fluorite-type silicon(IV) oxide (Fm3̄m, cubic) was studied in PBE (remark: doubtful: it includes the strain energy of another functional's geometry), where its total-energy difference E − E_P3221 equals 1276 meV per atom.